Calculated properties

crystal  theory  remark  log10 of the high-pressure-limit unimolecular rate constant k∞ in s⁻¹ at 200 °C  log10 of the high-pressure-limit unimolecular rate constant k∞ in s⁻¹ at 300 °C  log10 of the high-pressure-limit unimolecular rate constant k∞ in s⁻¹ at 400 °C
gas-phase reaction TeH(NHtBu) → Te + tBuNH2  transition-state theory on PBE0-D3(BJ)  not checked against measurements; the products need a change of spin  -2.1  0.5  2.4
gas-phase reaction Y(nPr)3 → YH(nPr)2 + propene  transition-state theory on ωB97M-V//PBE0-D3(BJ)  not checked against measurements; the saddle lies below the separated products  5.9  7.2  8.2
the gas-phase reaction SiH3(SH) → SiH2 + H2S  transition-state theory on ωB97M(2)//PBE0-D3(BJ)  not checked against measurements; the saddle lies below the separated products  -16.3  -11.0  -7.3
gas-phase reaction SiCl3(NHiPr) → SiCl3(NH2) + propene  transition-state theory on r2SCAN-D4//PBE0-D3(BJ)  not checked against measurements  -16.3  -11.1  -7.4
gas-phase reaction Hf(OMe)3(OtBu) → Hf(OH)(OMe)3 + Me2C=CH2  transition-state theory on CCSD(T)//PBE0-D3(BJ)  not checked against measurements  -15.9  -10.7  -7.1
gas-phase reaction SeH(iPr) → SeH2 + propene  transition-state theory on r2SCAN-D4//PBE0-D3(BJ)  not checked against measurements  -9.7  -5.6  -2.7
gas-phase reaction BH2Br → BH + HBr  transition-state theory on PBE0-D3(BJ)  not checked against measurements; the saddle lies below the separated products  -33.2  -24.7  -18.7
gas-phase reaction Ca(NMe2)2 → CaH(NMe2) + MeN=CH2  transition-state theory on ωB97M(2)//PBE0-D3(BJ)  not checked against measurements; the saddle lies below the separated products  1.6  4.7  6.5
gas-phase reaction AlMe2(iPr) → AlHMe2 + propene  transition-state theory on PBE0-D3(BJ)  not checked against measurements  -1.1  1.3  3.0
gas-phase reaction SeHPh → Se + C6H6  transition-state theory on PBE0-D3(BJ)  not checked against measurements; the products need a change of spin  -8.6  -4.9  -2.2
gas-phase reaction Sn(OEt)4 → Sn(OH)(OEt)3 + C2H4  transition-state theory on r2SCAN-D4//PBE0-D3(BJ)  not checked against measurements  -12.0  -7.4  -4.1
gas-phase reaction TaH(NMe2)4 → Ta(NMe2)3 + HNMe2  transition-state theory on r2SCAN-D4//PBE0-D3(BJ)  not checked against measurements; the saddle lies below the separated products  -8.9  -5.0  -2.3